compound, symmetry, case, method, remark, ¹⁷O HFC principal value Aii (lowest in magnitude) [MHz], ¹⁷O A-tensor eigenvalue of intermediate magnitude [MHz], ¹⁷O HFC principal value Aii (greatest in magnitude) [MHz], A_iso^core(¹⁷O) [MHz]
α-quartz SiO2, P3221, "substitutional Ir impurity at the Si site, charge +2, spin 1/2, about C2 symmetry, nucleus: O with 1 Si at 1.74 Å and 1 Ir at 1.77 Å, 1.77 Å from the atom with the most spin, mean of 2 alike", HSE, -, 10.8, 15.5, -57.0, 17.1
Hf1 O2, Pca21, "complex formed by a substitutional N impurity at the O site and a vacant O site, charge 0, spin 1/2, on the O site with 3 Hf at a mean 2.10 Å and the O site with 4 Hf at a mean 2.18 Å, about C1 symmetry, nucleus: O with 4 Hf at 2.13 to 2.29 Å, 2.13 Å from the atom with the most spin", HSE, the electron may be partly the host's own, -12.0, -12.0, -18.2, 1.41